Simulation summary

rhombohedral AlBr3 (aluminum bromide) in R-3 / HSE06+D3 / formation energy from the elements -1.22 eV per atom; vs experiment: AlBr3 (P21/c): formation enthalpy = -516 kJ/mol (298 K)
rhombohedral In2S3 (indium sulfide) in R3m / rev-vdW-DF2 / formation energy from the elements -0.59 eV per atom; vs experiment: In2S3 (I41/amd): formation enthalpy = -82.8 kcal/mol (Knudsen mass spectrometry)
orthorhombic LiSbS2 in Pna21 / r2SCAN+rVV10 / formation energy from the elements -0.78 eV per atom
orthorhombic LaRe4Si2 in Cmmm / r2SCAN / formation energy from the elements -0.46 eV per atom
monoclinic Mo3O9·H2O in Cm / r2SCAN / formation energy from the elements -1.84 eV per atom
hexagonal CaAuSb in P63mc / r2SCAN / formation energy from the elements -0.92 eV per atom
YbSnAs in P4/nmm / PBEsol / formation energy from the elements -0.78 eV per atom
orthorhombic Sr2TlN in Cmcm / r2SCAN+rVV10 / formation energy from the elements -0.66 eV per atom
cubic ScTiRhPd in F-43m / PBEsol / formation energy from the elements -0.73 eV per atom
tetragonal HfTa2Te2 in I4mm / r2SCAN+rVV10 / formation energy from the elements -0.46 eV per atom
orthorhombic TlCuO in Cmcm / r2SCAN+rVV10 / formation energy from the elements -0.54 eV per atom
Li2Co5AlO8 in Immm / r2SCAN+U / formation energy from the elements -1.75 eV per atom
monoclinic BaAg2Te2 in C2/m / r2SCAN / formation energy from the elements -0.91 eV per atom
rhombohedral NaCd4P3 in R-3m / rev-vdW-DF2 / formation energy from the elements -0.16 eV per atom
NiAs-type beryllium telluride in P63/mmc / r2SCAN / formation energy from the elements 0.10 eV per atom
rhombohedral Ra2AcTaO6 in R-3 / r2SCAN / formation energy from the elements -3.27 eV per atom